Computed values

We ran DFT (PBE) on a neutral Mo vacancy (site 1 of 4) in W3Mo5 in Pmmm (32-atom cell, W-rich) (remark: doubtful) and found that its formation energy is 2.94 eV.